AlH(Me-amd) adsorbed on Al/Ni-terminated NiAl(110) (Me-amd: N,N'-dimethylacetamidinate) was studied in rev-vdW-DF2, where its C-C bond length within the adsorbate equals 1.50 Å and its Al-H bond length within the adsorbate equals 1.85 Å.
CH$_{3}$CH$_{2}$CH$_{3}$* on Si-terminated t-MoSi$_{2}$(112) was studied in rev-vdW-DF2, where its C-C bond length within the adsorbate equals 1.53 Å.
Within rev-vdW-DF2, CH$_{3}$CH$_{2}$CH$_{3}$* on Si-terminated t-WSi$_{2}$(112) is found to have a C-C bond length within the adsorbate of 1.53 Å.
Al(Me-amd)I adsorbed on Al-terminated θ-CuAl2(001) (Me-amd: N,N'-dimethylacetamidinate) was studied in rev-vdW-DF2, where its C-C bond length within the adsorbate equals 1.52 Å and its Al-I bond length within the adsorbate equals 2.54 Å.
Ru(Me-amd)2(CO)2 adsorbed on Ru(0001) precovered with 10.1 H per nm² (1.59 nm² cell, Me-amd: N,N'-dimethylacetamidinate) was studied in rev-vdW-DF2 (remark: the search may have missed a lower arrangement of the layer), where its C-C bond length within the adsorbate equals 1.50 Å, its longest Ru-C bond length within the adsorbate equals 2.04 Å and its C-O bond length within the adsorbate equals 1.26 Å.
NiO(Me-amd) on Ni(111) (Me-amd: N,N'-dimethylacetamidinate) was studied in rev-vdW-DF2, where its C-C bond length within the adsorbate equals 1.52 Å and its Ni-O bond length within the adsorbate equals 1.85 Å.
Within rev-vdW-DF2, CH$_{3}$CH$_{2}$CH$_{2}$CH$_{3}$/W(110) is found to have a C-C bond length within the adsorbate of 1.52 Å.
Within rev-vdW-DF2, CH$_{3}$CH$_{2}$CH$_{3}$/Cu(111) is found to have a C-C bond length within the adsorbate of 1.52 Å.